Computed values

[DFT (PBEsol)] NbRu₂Al in #225, Fe dopant on an Al site, 1 in 8: density of states within about 0.4 eV of the Fermi energy = 0.240 states/eV per atom, degree of spin polarisation around EF = -19.42 %, net μ_spin per cell = 4.373 μ_B, maximum atom-resolved spin moment = 3.120 μ_B
[DFT (PBEsol)] Zr3Co8Zn in Cm, neutral Zr vacancy (next to 12 Co and 4 Zr), 36-atom cell (remark: doubtful: it relaxed to a cell whose proportions differ from the given one's by over 8%): density of states within about 0.4 eV of the Fermi energy = 1.238 states/eV per atom, degree of spin polarisation around EF = -37.94 %, net μ_spin per cell = 16.23 μ_B, maximum atom-resolved spin moment = 0.984 μ_B
[SG4] Ta₇Nb₇V₇C₁₂P₂ in #1, close pair: density of states within about 0.4 eV of the Fermi energy = 0.478 states/eV per atom
[DFT (r2SCAN)] La₄CoSnBi in #11, neutral Co-on-Sn antisite defect, 28-atom cell: density of states within about 0.4 eV of the Fermi energy = 0.620 states/eV per atom
[HISS] Mo₂RhPt in #123, neutral Pt-on-Mo antisite defect, 32-atom cell: density of states within about 0.4 eV of the Fermi energy = 0.477 states/eV per atom
[hybrid DFT (HSE06)] Zr₃NbC₄ in #65, neutral Zr monovacancy (site 1 of 2), 32-atom cell: density of states within about 0.4 eV of the Fermi energy = 0.163 states/eV per atom
[DFT (r2SCAN)] PtNiCu₂ in #139, Co dopant on a Ni site, 1 in 8: density of states within about 0.4 eV of the Fermi energy = 1.004 states/eV per atom, maximum atom-resolved spin moment = 2.286 μ_B
[SG4] La₄OsRhFe₂Si₈ in #8: density of states within about 0.4 eV of the Fermi energy = 0.538 states/eV per atom
[DFT (PBEsol)] LaNiO₃ in #167 (remark: doubtful): density of states within about 0.4 eV of the Fermi energy = 0.423 states/eV per atom, maximum atom-resolved spin moment = 0.000 μ_B, degree of spin polarisation around EF = -18.11 %
[hybrid DFT (HSE06)] V₇Pd in #139, Au dopant on a Pd site, 1 in 4: density of states within about 0.4 eV of the Fermi energy = 0.669 states/eV per atom
[r²SCAN+SOC] Ti₄NbN₄ in #87, neutral Nb monovacancy, 36-atom cell: density of states within about 0.4 eV of the Fermi energy = 0.389 states/eV per atom
[r²SCAN+rVV10] FeCu₂Al₄ in #139, Co dopant on a Cu site, 10% Co: density of states within about 0.4 eV of the Fermi energy = 0.484 states/eV per atom